Crystal & Symmetry & Case & Functional & Remark & Result \\
\hline
HCl adsorbate on W(110) & - & - & r2SCAN+rVV10//rev-vdW-DF2 & the same calculation in rev-vdW-DF2 missed its lab check & adsorption energy (negative values indicate binding) -0.43 eV \\
cubic In$_2$O$_3$ (Ia-3) doped with 1.9×10²¹ cm⁻³ Sc (6.25% of the In sites) & - & periodically repeated neutral dopants, site with 6 O neighbors and point symmetry 2, r2SCAN lattice constants of the pristine host, no SOC & TASK on r2SCAN geometries & not checked against measurements; another form is close in energy, and other methods may prefer it & VBM shift upon doping, with host-core alignment -0.001 eV; fraction of spectral weight preserved at the valence band edge 92 %; fraction of the valence band edge state on scandium 0.2 %; dopant-induced CB edge shift (host-core reference) 0.196 eV; spectral weight retained by the conduction band edge 96 %; Sc character of the CBM 1.0 % \\
TiN & Fm-3m & free-standing 2.33 nm thick (100) film, 11 atomic layers, 300 K, current along [001] & r²SCAN & not checked against measurements & width-normalized ballistic conductance 33.3 G₀/nm; ballistic Landauer conductance per cross-sectional area G/A 1.11 ×10¹⁵ S/m²; ratio of ballistic conductance per cross-sectional area to that of the bulk 0.986; bulk-normalized conductivity (CRTA, same τ as bulk) 0.929 \\
a 4-atom Nb cluster on monolayer h-BN & - & unreacted with the surface & rev-vdW-DF2 & the same calculation in r2SCAN+rVV10 missed its lab check & energy of the heaped or upright form less the flat-lying form 0.32 eV \\
Si(110) covered by a monolayer of hydrogen (one atom bound to each uppermost Si) & - & reaction Si-H* + SiCl4 → Si-SiCl3* + HCl, slab cell with a surface area of 1.25 nm² & r2SCAN+rVV10 & - & d$_{TS}$(H–Cl) of the bond formed in the reaction 1.76 angstrom; Si-Si separation at the saddle point (bond formed in the reaction) 2.72 angstrom; d$_{TS}$(Si–H) of the bond cleaved in the reaction 1.81 angstrom; d$_{TS}$(Si–Cl) of the bond cleaved in the reaction 2.67 angstrom; minimum possible magnitude of the transition state's imaginary frequency 697 1/cm \\
a-SiC:H with 42 at.% H (modeled as Si$_{40}$C$_{44}$H$_{60}$) & - & reaction Si-CH3 + H2 → Si-H + CH4 of one molecule with one Si-CH3 bond, single typical site, bond length 1.88 Å, first shell of target Si: 4 C, of leaving C: 3 H and 1 Si, angles to the bond at C: 106°, 108°, 120° & transition-state theory on r2SCAN+rVV10 & not checked against measurements; the glass is a bond-switching model; other bonds change too; no tunnelling or back reaction & log10 of the pre-exponential factor in s⁻¹ at 25 °C, including the zero-point contribution 12.1; log10 of the rate constant in s⁻¹ from the pre-reaction complex at 400 °C -9.4; base-10 logarithm of the per-bond reaction rate in s⁻¹ under equilibrium with the gas phase (p = 1 bar, T = 400 °C) -16.1; log10 of the pre-exponential factor in s⁻¹ at 400 °C, including the zero-point contribution 11.8; log10 of the rate constant in s⁻¹ from the pre-reaction complex at 900 °C -0.6; base-10 logarithm of the per-bond reaction rate in s⁻¹ under equilibrium with the gas phase (p = 1 bar, T = 900 °C) -6.4 \\
EtCOOH adsorbed on amorphous SiO2 with 4.1 Si-CH3 per nm² & - & not dissociated, surface concentration 0.69E14 cm-2 & HSE06-D3//r2SCAN+rVV10 & not checked against measurements; one small patch, and a learned potential made the glass; at best metastable, as a reacted form is lower in r2SCAN+rVV10 & E$_{ads}$ (negative for stable adsorption) -0.65 eV \\
GeCl$_2$(OSiH$_3$)⁻ formation by electron attachment to gas-phase GeCl$_3$(OSiH$_3$) with loss of a neutral chlorine atom & - & - & r2SCAN-D4//ωB97X-D3(BJ) & not checked against measurements & 0 K thermochemical limit for the reaction 0.18 eV \\
V_Si near the Si$_4$O$_5$N$_2$/Si(001) interface & - & Δz = 3.3 Å into Si from interface 2, site with coordination 4 (all Si) & HSE & one site in one model & total spin moment in charge state -2 0.00 μ_B; shortest Si–Si internuclear distance across the vacancy with defect charge q = -2 2.54 angstrom \\
gaseous Y(SiH3)Cl2 & - & - & PBE0-D3(BJ) & - & molecular dipole 1.24 D; highest occupied molecular orbital eigenvalue, ε$_{HOMO}$ -6.93 eV; computed HOMO/LUMO gap, ΔE$_H$-L 4.12 eV; zero-point energy (ZPE) 65.3 kJ/mol; molar entropy under standard conditions of pressure, 298 K 395 J/(mol K); harmonic ν̃ of the most intense IR band 839 1/cm \\
reaction 13/2 [Al(N(CH3)2)3]2(g) + 12 Ti(CH3)Cl3(g) → Ti3Al(s) + 12 Al(N(CH3)2)2(CH3)(g) + 9 TiCl4(g) + 15/2 HN(CH3)2(g) + 15/2 CH3NCH2(g) & - & - & r2SCAN+rVV10//rev-vdW-DF2 & this method missed its lab check, putting depositions too far uphill & electronic energy change of the reaction, ΔE 26.24 eV; free energy change of the reaction at 200 °C, 1 bar of each gas 10.01 eV; free energy change of the reaction at 300 °C, 1 bar of each gas 6.83 eV; free energy change of the reaction at 400 °C, 1 bar of each gas 3.69 eV \\
gaseous Zr(SiMe3)Cl3⁺ & - & doublet, cation of: trichloro(trimethylsilyl)zirconium & ωB97X-D3(BJ) & - & ZPE 3.123 eV \\
InGaZnO$_4$ in a low-density amorphous state at 5.53 g/cm³ & - & O atom (bonded to 1 Ga and 2 Zn; 3.72 Å from the defect) at interstitial H (charge +1; as a hydroxyl; nearest metals In at 2.6 Å, In at 2.6 Å, Zn at 2.8 Å, Ga at 3.0 Å and Ga at 3.0 Å) & r²SCAN & not checked against measurements; a learned potential made the glass; without the cell's charged background, about 0.2 eV higher per unit of positive charge; with the core hole its sign may differ & initial-state contribution to the O 1s binding energy shift from the average over O atoms in the defect-free film -0.57 eV; O 1s binding energy shift without final-state effects, relative to the same atom in the absence of the defect 0.02 eV \\
β-Si$_3$N$_4$(0001) surface terminated with 6.0 NH$_2$ and 6.0 NH per nm² & - & band of the antisymmetric N-H stretch of weakly hydrogen-bonded NH2 bonded to Si (4 modes per cell) at the reacting site before the step N-MoF5* + NH3 → N-MoF4(NH2)* + HF (earlier: MoF6 binds at N-H and loses F as HF; one surface proton had also moved), A$_{cell}$ = 1.5 nm² & r2SCAN+rVV10 & such values missed their lab check in r2SCAN+rVV10 & intensity-weighted average harmonic wavenumber 3611 1/cm; ω$_{harm}$ (D in place of H) 2661 1/cm \\
a-InGaO (In:Ga = 1:5) & - & O atom (bonded to 3 Ga at 1.86 to 2.10 Å), no defects, quench #1 & r2SCAN with semicore states & such values missed their lab check; a learned potential made the glass; the sign means little, as η is near 1 & C_Q(¹⁷O) 3.96 MHz \\
EI fragmentation AsH + e⁻ → H⁺ + As + 2e⁻ in the gas phase & - & - & ωB97M-V//ωB97X-D3(BJ) & not checked against measurements & 0 K thermochemical limit for the reaction 16.23 eV \\
N on O's site in amorphous In-Zn oxide (In:Zn = 1:2) & - & at an O site originally bonded to Zn at 1.88 Å, Zn at 1.92 Å, Zn at 1.94 Å, Zn at 2.12 Å & HSE06 (relaxed in HSE06) & a learned potential made the glass; not checked against measurements, and a related check on crystals missed; one site in one model & effective correlation energy U_eff 0.27 eV \\
Ru(0001) with 1 ML of H in fcc sites & - & C atom (in CH3O; bonded to 3 H and O) of reacted HCHO (turned into CH3O (with H from the slab, on Ru)), areal coverage of 0.99 per square nanometer & r2SCAN+rVV10 & other products may be lower & bonded C–H distance 1.09 angstrom; bonded C–O distance 1.42 angstrom; z coordinate relative to the highest non-hydrogen atom of the slab without adsorbate 2.9 angstrom \\
monolayer MoS2, after adsorbing 1.4 H per nm² & - & reaction H(g) → H(surface), 1.40 nm² cell & RPBE//r2SCAN+rVV10 & not checked against measurements & average ΔE of reaction over the coverage range from zero to the present coverage -0.70 eV \\
a (111) superlattice of perovskite SrTiO3 and CaTiO3 & - & 1 and 3 cation planes in turn, stress-free, space group P21, pseudocubic axes a ≤ b ≤ c, single domain at 0 K and fixed strain & r2SCAN+rVV10 with PBEsol's Born charges and ε∞ & this method missed its lab check; functionals disagree on how polar it is; the cell is polar, so this may be a frozen ferroelectric's response; omits the quantum motion that keeps real SrTiO3 non-polar & Tr(ε$_{static}$)/3 329; static dielectric constant along the stacking direction 385; a-axis static dielectric constant 404; static dielectric constant along b 292; static ε$_r$ along c 292 \\
SiF$_4$ adsorbate on Mo(321) & - & - & rev-vdW-DF2 & - & ΔZPVE on adsorption 0.01 eV; Bader charge on the adsorbate (net) -0.12 e; work function change upon adsorption at one adsorbate per 1.11 nm² -0.20 eV; wavenumber of the stiffest harmonic adsorbate mode 988 1/cm \\
tetragonal La$_3$Ni$_2$B$_2$N$_3$ & I4/mmm, no. 139 & r2SCAN lattice parameters and atomic positions & HSE & - & ρλ along the a axis at constant λ 11.7 ×10⁻¹⁶ Ω m²; ρλ along the c axis at constant λ 38.1 ×10⁻¹⁶ Ω m²; ρλ product (constant mean free path, from the direction-averaged conductivity) 15.2 ×10⁻¹⁶ Ω m² \\
antipolar ZrO$_2$, orthorhombic, SG 61 (Pbca) & - & epitaxial constraint: polar phase (111), biaxial strain +3%, orientation chosen by lowest energy for this phase & r²SCAN & not checked against measurements & shortest pseudocubic lattice parameter 5.122 angstrom; second-longest pseudocubic lattice parameter 5.154 angstrom; length of the longest pseudocubic cell edge 5.339 angstrom \\
gas-phase dissociative ionization e⁻ + GeH2Ph → GeH2 + Ph⁺ + 2 e⁻ & - & - & CCSD(T)//ωB97X-D3(BJ) & not checked against measurements & 0 K thermochemical limit for the reaction 10.91 eV \\
tetragonal Zr$_2$Ga & I4/mcm, no. 140 & r2SCAN lattice parameters and atomic positions & GGA-PBEsol & - & ballistic conductance per unit area across the (001) plane 0.684 ×10¹⁵ S/m²; ballistic conductance per unit area across the (100) plane 0.532 ×10¹⁵ S/m²; ballistic conductance per unit area across the (110) plane 0.526 ×10¹⁵ S/m²; ballistic conductance per unit area across the (101) plane 0.689 ×10¹⁵ S/m²; ballistic conductance per unit area across the (111) plane 0.656 ×10¹⁵ S/m² \\
amorphous indium gallium zinc oxide with an atomic ratio of In:Ga:Zn = 1:3:6 & - & O atom (neighbours Ga at 1.87 Å (which has 4 O), Zn at 2.07 Å (4 O), Zn at 2.07 Å (4 O), In at 2.24 Å (5 O)), defect-free, melt-quenched sample 3, broadened by 1 eV, energy scale aligned to the experimental peak of ZnO & r2SCAN with half a core hole & not checked against measurements; a learned potential made the glass & O K-edge σ$_{abs}$ at peak 1 of 3 1.38 Mb; absolute height of the 2nd of 3 peaks in the oxygen K-edge absorption spectrum 0.87 Mb; absolute height of the 3rd of 3 oxygen K-edge absorption peaks 0.69 Mb \\
decomposition of a surface-bound C6 chain to 2 CCC adsorbates on aluminum-terminated Al$_3$Ta(110) & - & chain-C6: a chain of bare carbon atoms & RPBE//rev-vdW-DF2 & - & forward barrier E$_a$,fwd, referenced to the adsorbed reactant 1.27 eV \\
attack by HF(aq) on the SiON model cluster SiF$_3$-OSi(NH$_2$)$_3$ with rupture of the Si–O bond & - & 3 additional explicit water molecules, 1 M etchant, associative mechanism & ωB97M-V/SMD//B3LYP-D4 & this method missed its lab check; no saddle was found, so a constrained structure stands in for it & ΔE$_{elec}$ of TS1 (Si-O formation) vs. separated reactants -50.9 kJ/mol \\
amorphous MoO3 with 4.1 OH per nm² (a model of molybdenum's native oxide) & - & tricarbonyl(trimethylenemethane)ruthenium adsorbed on a full inhibitor layer of 3-hexyne (bound by hexyne + H* → C6H11*; 2.7 per nm²), less one molecule per cell,, 1.46 nm² cell & rev-vdW-DF2//r2SCAN+rVV10 & not checked against measurements; one patch of a glass that a learned potential made & energy of molecular adsorption, with negative values meaning bound -0.71 eV \\
the reaction Mo(OH)Cl4* → MoOCl4* + H* on Si-terminated Mo3Si(110) & - & - & rev-vdW-DF2 & this method missed its lab check & forward barrier E$_a$,fwd, referenced to the adsorbed reactant 1.00 eV \\
rhombohedral Ba$_2$Mg$_{17}$ & R$\bar{3}$m, no. 166 & r2SCAN lattice parameters and atomic positions & r2SCAN+SOC & - & ballistic conductance per unit area across the (0001) plane 0.369 ×10¹⁵ S/m²; ballistic conductance per unit area across the (10$\bar{1}$0) plane 0.329 ×10¹⁵ S/m²; ballistic conductance per unit area across the (11$\bar{2}$0) plane 0.326 ×10¹⁵ S/m²; ballistic conductance per unit area across the (10$\bar{1}$1) plane 0.339 ×10¹⁵ S/m² \\
H$_3$O⁺-assisted hydrolytic Si–C bond rupture in aqueous medium (Si(CH$_2$SiH$_3$)$_2$F-CH$_2$SiH$_3$ cluster for SiC or SiCO) & - & adduct-free direct pathway, 1 M etchant, 3 added explicit waters & LC-ωPBE-D3(BJ)/SMD//B3LYP-D4 & this method missed its lab check; probably too high, as the hydronium must stay beside the bond & Δ‡G at 25 °C (greatest increase from the reactants or any preceding local minimum) 171.1 kJ/mol; log₁₀(k$_{TST}$/s⁻¹) per bond (25 °C, [etchant] = 1 M) -17.2 \\